Simulation summary

compound, space group, system, method, remark, result
pristine NiAl(110), -, "ordered monolayer of the carboxylic acid C3H6O2 (R-COOH → RCOO* + ½ H2, R = ethyl), coverage 4.33 molecules nm⁻², 1 per surface cell", r2SCAN+rVV10 on rev-vdW-DF2 geometries, this kind of calculation missed its lab check; such changes were mostly too negative, WF shift vs. uncoated substrate -2.07 eV
aluminum nitride, -, "Zr at the Al position (ZrAl), charge -1, spin 1, about C3v symmetry, nucleus: Zr with 5 N at 2.14 to 2.66 Å, part of the defect and with the most spin", r2SCAN on HSE06 geometries, "hardly checked against measurements for such a metal; the orbital term is left out, and may be large; the isotropic part lacks core polarization; in a test radical the isotropic part was over 25% off the all-electron value", axial hyperfine parameter b of ⁹¹Zr (defined by A∥ = a + 2b) -5.76 MHz
tungsten, Im-3m, "ordered Mn-for-W substitution (1 per 16 W sites), uncharged W15Mn ordered cell, symmetry Pm-3m", RPBE, -, lattice constant a_avg expressed for the parent unit cell 3.182 Å
Cu2Al3, P-3m1, "anti-site disordering, degree of long-range order η = 0.75, 1 for perfect order, 0 for a random alloy", LDA on PBEsol geometries, "a cell changed shape, which a film might not allow", Fermi-level DOS per atom 0.30 states/(eV atom); per-atom energy increase over the pristine crystal 0.074 eV atom⁻¹